Task: estimate the PET-OMat-S (machine-learned potential) result for orthorhombic Hf2PdSi2 in Immm (at 1.5 GPa) (remark: without LO-TO splitting).
Answer: maximum zone-center phonon frequency (no LO-TO splitting) 442 cm-1

Q: What does r2SCAN give for orthorhombic ordered Ga1.5Al0.5PBi in Amm2 (remark: without LO-TO splitting)?
A: The maximum zone-center phonon frequency (no LO-TO splitting) is 386 cm-1.

Q: What does PBEsol give for trigonal ordered Rb0.5Na0.5ZnAs in P-3m1 (remark: without LO-TO splitting)?
A: The maximum zone-center phonon frequency (no LO-TO splitting) is 245 cm-1.

Task: estimate the PBEsol result for monoclinic CdHg2In3Sb3Se3 in Cm (remark: without LO-TO splitting).
Answer: maximum zone-center phonon frequency (no LO-TO splitting) 196 cm-1

Task: estimate the rVV10 result for ZrSnSeTe3 in P3m1 (remark: without LO-TO splitting).
Answer: maximum zone-center phonon frequency (no LO-TO splitting) 223 cm-1

Task: estimate the PBEsol result for MgLu2HfO6 in R-3 (remark: without LO-TO splitting).
Answer: maximum zone-center phonon frequency (no LO-TO splitting) 665 cm-1

Q: What does r²SCAN+D3(BJ) give for monoclinic InSb3STe5 in Pm (remark: without LO-TO splitting)?
A: The maximum zone-center phonon frequency (no LO-TO splitting) is 187 cm-1.

Task: estimate the PBEsol result for monoclinic ordered GaP0.5As0.5 in P2_1/m (remark: without LO-TO splitting).
Answer: maximum zone-center phonon frequency (no LO-TO splitting) 374 cm-1

Task: estimate the r2SCAN result for tetragonal K2CaCdSb2 in P-4m2 (+2.4% uniaxial strain along [100]) (remark: without LO-TO splitting).
Answer: maximum zone-center phonon frequency (no LO-TO splitting) 208 cm-1

Task: estimate the MACE-MPA-0 (machine-learned potential) result for cubic Sr2YAuO6 in Fm-3m (remark: without LO-TO splitting).
Answer: maximum zone-center phonon frequency (no LO-TO splitting) 724 cm-1

Q: What does rVV10 give for SbBr3 in P-1 (remark: without LO-TO splitting)?
A: The maximum zone-center phonon frequency (no LO-TO splitting) is 187 cm-1.

Task: estimate the PBEsol result for rhombohedral Ca2LaNbO6 in R3 (+2% biaxial strain in the (0001) plane) (remark: without LO-TO splitting).
Answer: maximum zone-center phonon frequency (no LO-TO splitting) 700 cm-1